{"compound": "polar o-Hf₀.₇₅Zr₀.₂₅O₂ with 6.25% of the cations replaced by Si", "system": "stress-free, one quasi-random Hf23Zr7Si2O64 cell, uniform polarization reversal with oxygen crossing the cation planes, through Pbcm", "method": "r²SCAN+rVV10", "remark": "not checked against measurements", "activation barrier for ferroelectric switching [meV per formula unit]": 186.3, "total energy change on polarization reversal with the dopant configuration frozen [meV per formula unit]": -0.7, "switched charge density along c divided by two (Ps) [μC/cm²]": 81.5}
{"compound": "wurtzite Al0.67Sc0.33N with Zn on 2.08% of the cation sites and Ti on 2.08% of the cation sites", "system": "stress-free, one quasi-random Al30Sc16TiZnN48 cell, uniform polarization reversal through the layered hexagonal structure", "method": "r²SCAN+rVV10", "remark": "not checked against measurements", "activation barrier for ferroelectric switching [meV per formula unit]": 71.3, "total energy change on polarization reversal with the dopant configuration frozen [meV per formula unit]": 7.6, "switched charge density along c divided by two (Ps) [μC/cm²]": 108.8}
{"compound": "GaN (wurtzite), Mg content 16.7% and Ti content 16.7% of cation sites", "system": "(0001) film at -2% biaxial strain, one quasi-random Ga32Mg8Ti8N48 cell, uniform polarization reversal through the layered hexagonal structure", "method": "DFT (LDA)", "remark": "not checked against measurements", "activation barrier for ferroelectric switching [meV per formula unit]": 490.5, "total energy change on polarization reversal with the dopant configuration frozen [meV per formula unit]": 0.9, "switched charge density along c divided by two (Ps) [μC/cm²]": 138.6}
{"compound": "polar orthorhombic HfO₂ (space group 29) with cation-site Sc at 6.25% and compensating O vacancies on 1.56% of the O sublattice", "system": "(111) film at -2% biaxial strain, one quasi-random Hf30Sc2O63 cell, uniform polarization reversal through the tetragonal structure", "method": "HSE06 on r²SCAN+rVV10 geometries", "remark": "not checked against measurements; the tetragonal structure is no minimum here, so the path may pass by others", "activation barrier for ferroelectric switching [meV per formula unit]": 45.4}
{"compound": "polar orthorhombic (Pca21) Hf0.5Zr0.5O2", "system": "(011) film at +2% biaxial strain, one quasi-random Hf16Zr16O64 cell, lowest unconstrained path found for polarization reversal in 32 formula units", "method": "DFT (LDA)", "remark": "not checked against measurements", "activation barrier for ferroelectric switching [meV per formula unit]": 21.9}
{"compound": "polar orthorhombic HfO₂ (space group 29) with cation-site Be at 3.12% and compensating O vacancies on 1.56% of the O sublattice", "system": "(111) film at +2% biaxial strain, one quasi-random Hf31BeO63 cell, lowest unconstrained path found for polarization reversal in 32 formula units", "method": "DFT (r2SCAN)", "remark": "not checked against measurements", "activation barrier for ferroelectric switching [meV per formula unit]": 36.0}
{"compound": "polar Pca2₁ phase of HfO₂ with 6.25 cat.% Sc and 6.25 cat.% V", "system": "stress-free, one quasi-random Hf28Sc2V2O64 cell, uniform polarization reversal with the polar and spacer layers swapping roles", "method": "r²SCAN+rVV10", "remark": "not checked against measurements; another path to the same state is lower", "activation barrier for ferroelectric switching [meV per formula unit]": 47.6}
{"compound": "wurtzite ZnO with Cd on 25% of the cation sites", "system": "(0001) film at -1% biaxial strain, one quasi-random Zn36Cd12O48 cell, uniform polarization reversal through the layered hexagonal structure", "method": "r²SCAN+rVV10", "remark": "not checked against measurements", "activation barrier for ferroelectric switching [meV per formula unit]": 250.8, "total energy change on polarization reversal with the dopant configuration frozen [meV per formula unit]": 0.9, "switched charge density along c divided by two (Ps) [μC/cm²]": 83.8}
{"compound": "AlN (wurtzite), Mg content 16.7% and Si content 16.7% of cation sites", "system": "(0001) film at +2% biaxial strain, one quasi-random Al32Mg8Si8N48 cell, uniform polarization reversal through the layered hexagonal structure", "method": "DFT (PBEsol)", "remark": "not checked against measurements", "activation barrier for ferroelectric switching [meV per formula unit]": 263.4, "total energy change on polarization reversal with the dopant configuration frozen [meV per formula unit]": 0.9, "switched charge density along c divided by two (Ps) [μC/cm²]": 123.6}
{"compound": "ZnO (wurtzite), Na content 8.33% and Sc content 8.33% of cation sites", "system": "stress-free, one quasi-random Zn40Na4Sc4O48 cell, uniform polarization reversal through the layered hexagonal structure", "method": "HSE06 on r²SCAN+rVV10 geometries", "remark": "not checked against measurements", "activation barrier for ferroelectric switching [meV per formula unit]": 71.0}
{"compound": "polar o-Hf₀.₅Zr₀.₅O₂ with 6.25% of the cations replaced by Sn", "system": "(111) film at +2% biaxial strain, one quasi-random Hf15Zr15Sn2O64 cell, uniform polarization reversal with oxygen crossing the cation planes, through Pbcm", "method": "DFT (LDA)", "remark": "not checked against measurements", "activation barrier for ferroelectric switching [meV per formula unit]": 169.7, "total energy change on polarization reversal with the dopant configuration frozen [meV per formula unit]": 3.6, "switched charge density along c divided by two (Ps) [μC/cm²]": 71.9}
{"compound": "polar Pca2₁ phase of Hf₀.₅Zr₀.₅O₂ with 6.25 cat.% Y and 6.25 cat.% Ta", "system": "(001) film at -2% biaxial strain, one quasi-random Hf14Zr14Y2Ta2O64 cell, lowest unconstrained path found for polarization reversal in 32 formula units", "method": "DFT (LDA)", "remark": "not checked against measurements; the path passes a structure below both polar states", "activation barrier for ferroelectric switching [meV per formula unit]": 34.6}